gas-phase formation of Ir(OOH)F5 and HF from IrF6 and H2O2 by protonolysis | PBE0-D3(BJ)//ωB97X-D3(BJ) (remark: the same calculation in ωB97M-V missed its lab check on activation energies; strong spin-orbit coupling is left out) | 298 K activation enthalpy along the spin-quartet route from the free reactants 16.3 kJ/mol
the gas-phase reaction MoH2Cp2 + Si(OCH3)(OSiH3)3 → MoH2(CH3O)Cp + Si(OSiH3)3(cyclo[CHCHCHCHCH]), second reactant: a molecular model of a methoxy group; surface modeled: silica | PBE0-D3(BJ)//ωB97X-D3(BJ) (remark: not checked against measurements; the saddle lies below the separated products) | activation enthalpy ΔH‡ at 298 K for the singlet pathway from isolated reactants 196.8 kJ/mol
gas-phase formation of SiH3NHN(CH3)2 and HN(CH3)2 from SiH3N(CH3)2 and (CH3)2NNH2 by protonolysis | ωB97M-V//ωB97X-D3(BJ) (remark: this method missed its lab check on activation energies) | activation enthalpy ΔH‡ at 298 K for the singlet pathway from isolated reactants 91.7 kJ/mol
gas-phase formation of GeF4 and HCl from GeClF3 and HF by protonolysis | PBE0-D3(BJ)//ωB97X-D3(BJ) (remark: the same calculation in ωB97M-V missed its lab check on activation energies) | activation enthalpy ΔH‡ at 298 K for the singlet pathway from isolated reactants 84.5 kJ/mol
the gas-phase abstraction Rh(EtCp)(CO)2 + O → Rh(cyclo[C(CH2CH2)CHCHCHCH])(CO)2 + OH | PW6B95-D3(BJ)//ωB97X-D3(BJ) (remark: the same calculation in ωB97M-V missed its lab check on activation energies; the saddle lies below the separated products) | enthalpy barrier at 298 K with respect to the free reactants on the triplet potential energy surface -35.6 kJ/mol
formation of PtOCl2(CO)2 and N2 from PtCl2(CO)2 and N2O by gas-phase O-atom transfer | CCSD(T)//ωB97X-D3(BJ) (remark: the same calculation in ωB97M-V missed its lab check on activation energies; a lower saddle may exist; strong spin-orbit coupling is left out; a far lower saddle may exist; its basis overbinds saddles with such heavy atoms, so the barrier is probably too low) | enthalpy barrier at 298 K with respect to the free reactants on the triplet potential energy surface 325.9 kJ/mol
protonolysis reaction Al(CH3)2Cl + CH3C(O)OH → Al(CH3C(O)O)(CH3)2 + HCl in the gas phase | r²SCAN-D4//ωB97X-D3(BJ) (remark: the same calculation in ωB97M-V missed its lab check on activation energies) | activation enthalpy ΔH‡ at 298 K for the singlet pathway from isolated reactants -25.9 kJ/mol
the gas-phase protolysis Ru(Me-amd)2(CO)2 + (CH3)3CNH2 → Ru((CH3)3CNH)(Me-amd)(CO)2 + HMe-amd, HMe-amd: N,N'-dimethylacetamidine, Me-amd: N,N'-dimethylacetamidinate | ωB97M-V//ωB97X-D3(BJ) (remark: this method missed its lab check on activation energies; the saddle lies below the separated products) | activation enthalpy ΔH‡ at 298 K for the singlet pathway from isolated reactants -23.2 kJ/mol
exchange reaction ReCl5(g) + SiH2I2(g) → ReCl4I(g) + SiH2ClI(g) | r²SCAN-D4//ωB97X-D3(BJ) (ωB97X-V for some structures) (remark: not checked against measurements; strong spin-orbit coupling is left out) | enthalpy barrier at 298 K with respect to the free reactants on the triplet potential energy surface 42.5 kJ/mol
gas-phase formation of Pt(HCOO)F5 and HF from PtF6 and HCOOH by protonolysis | PBE0-D3(BJ)//ωB97X-D3(BJ) (remark: the same calculation in ωB97M-V missed its lab check on activation energies; strong spin-orbit coupling is left out) | enthalpy barrier at 298 K with respect to the free reactants on the triplet potential energy surface 14.8 kJ/mol
gas-phase protolysis NiCp2 + PH3 → Ni(PH2)Cp + CpH | r²SCAN-D4//ωB97X-D3(BJ) (remark: the same calculation in ωB97M-V missed its lab check on activation energies; the saddle lies below the separated products) | enthalpy barrier at 298 K with respect to the free reactants on the triplet potential energy surface 100.4 kJ/mol
the gas-phase protolysis Ru(CH2CHCH2)2(cod) + HCOOH → Ru(CH2CHCH2)(HCOO)(cod) + CH3CHCH2, cod: 1,5-cyclooctadiene | r²SCAN-D4//ωB97X-D3(BJ) (remark: the same calculation in ωB97M-V missed its lab check on activation energies; part of the path wasn't followed, so the barrier may be higher; a far lower saddle may exist) | activation enthalpy ΔH‡ at 298 K for the singlet pathway from isolated reactants 26.4 kJ/mol
gas-phase oxygen transfer Rh(C2H4)2(acac) + N2O → RhO(C2H4)2(acac) + N2, acac: acetylacetonate | r²SCAN-D4//ωB97X-D3(BJ) (remark: the same calculation in ωB97M-V missed its lab check on activation energies; a far lower saddle may exist) | enthalpy barrier at 298 K with respect to the free reactants on the triplet potential energy surface 156.7 kJ/mol
exchange reaction MoO(CH3)3Cl(g) + Al(CH3)3(g) → MoO(CH3)4(g) + Al(CH3)2Cl(g) | r²SCAN-D4//ωB97X-D3(BJ) (remark: not checked against measurements; the saddle lies below the separated products; a lower saddle may exist) | activation enthalpy ΔH‡ at 298 K for the singlet pathway from isolated reactants -24.9 kJ/mol
gas-phase formation of BClI2 and HCl from BCl2I and HI by protonolysis | PBE0-D3(BJ)//ωB97X-D3(BJ) (remark: the same calculation in ωB97M-V missed its lab check on activation energies) | activation enthalpy ΔH‡ at 298 K for the singlet pathway from isolated reactants 81.7 kJ/mol
exchange reaction WH3Cl2(g) + SiH4(g) → WH4Cl(g) + SiH3Cl(g) | ωB97M-V//ωB97X-D3(BJ) (remark: not checked against measurements; strong spin-orbit coupling is left out) | activation enthalpy at 298 K relative to the separated reactants on the doublet surface 66.5 kJ/mol
exchange reaction Si(OCH3)4(g) + Zn(C2H5)2(g) → Si(CH2CH3)(OCH3)3(g) + Zn(C2H5)(CH3O)(g) | r²SCAN-D4//ωB97X-D3(BJ) (remark: not checked against measurements) | activation enthalpy ΔH‡ at 298 K for the singlet pathway from isolated reactants 65.5 kJ/mol
gas-phase protolysis TaH3Cp2 + CH3C(O)OH → TaH2(CH3C(O)O)Cp2 + H2 | r²SCAN-D4//ωB97X-D3(BJ) (remark: the same calculation in ωB97M-V missed its lab check on activation energies; part of the path wasn't followed, so the barrier may be higher) | activation enthalpy ΔH‡ at 298 K for the singlet pathway from isolated reactants 56.1 kJ/mol
exchange reaction Rh(CH2CHCH2)3(g) + GeH4(g) → RhH(CH2CHCH2)2(g) + GeH3CH2CHCH2(g) | ωB97M-V//ωB97X-D3(BJ) (remark: not checked against measurements; part of the path wasn't followed, so the barrier may be higher) | activation enthalpy ΔH‡ at 298 K for the singlet pathway from isolated reactants 92.4 kJ/mol
exchange reaction SiF3CH3(g) + Al(CH3)3(g) → SiF2(CH3)2(g) + Al(CH3)2F(g) | ωB97M-V//ωB97X-D3(BJ) (remark: not checked against measurements) | activation enthalpy ΔH‡ at 298 K for the singlet pathway from isolated reactants 44.4 kJ/mol
gas-phase silylation reaction ReCl5 + SiH4 → Re(SiH3)Cl4 + HCl | r²SCAN-D4//ωB97X-D3(BJ) (remark: not checked against measurements; strong spin-orbit coupling is left out) | enthalpy barrier at 298 K with respect to the free reactants on the triplet potential energy surface 85.4 kJ/mol
gas-phase formation of Mo(NH2NH)F4 and HF from MoF5 and N2H4 by protonolysis | PW6B95-D3(BJ)//ωB97X-D3(BJ) (remark: the same calculation in ωB97M-V missed its lab check on activation energies) | activation enthalpy at 298 K relative to the separated reactants on the doublet surface -46.0 kJ/mol
gas-phase abstraction Ir(cod)Cp + OH → Ir(cyclo[CH2CH2CHCHCH2CHCHCH])Cp + H2O, cod: 1,5-cyclooctadiene | ωB97M-V//ωB97X-D3(BJ) (remark: this method missed its lab check on activation energies) | activation enthalpy at 298 K relative to the separated reactants on the doublet surface -19.7 kJ/mol
gas-phase abstraction Sc(acac)3 + OH → Sc(CH3C(O)CHC(CH2)O)(acac)2 + H2O, acac: acetylacetonate | PBE0-D3(BJ)//ωB97X-D3(BJ) (remark: the same calculation in ωB97M-V missed its lab check on activation energies) | activation enthalpy at 298 K relative to the separated reactants on the doublet surface -29.1 kJ/mol